Calculated properties

## the gas-phase reaction HfCl4 + SiF(OSiH3)3 → HfCl3F + SiCl(OSiH3)3, second reactant: a molecular model of a fluoride; surface modeled: silica
PW6B95-D3(BJ)//ωB97X-D3(BJ) results
remark: not checked against measurements
Δ_rH(298 K): 32.6 kJ mol⁻¹

## β-silicon nitride, complex formed by an O interstitial defect and antisite Si on the N sublattice (O_{i}–Si_{N}), charge 0, spin 1/2, on the N site with 3 Si at a mean 1.74 Å, about C1 symmetry, nucleus: O with 2 Si at 1.63 to 1.65 Å, part of the defect, 2.8 Å from the atom with the most spin
DD-PBE0 on HSE06 geometries results
remark: this charge is never the stable one
isotropic part of the ¹⁷O hyperfine tensor: -18.7 MHz
¹⁷O dipolar hyperfine coupling T (A∥ = a_iso + 2T): -6.53 MHz
nuclear quadrupole coupling constant of ¹⁷O: -5.47 MHz
Voronoi spin population of the atom: 0.045 electrons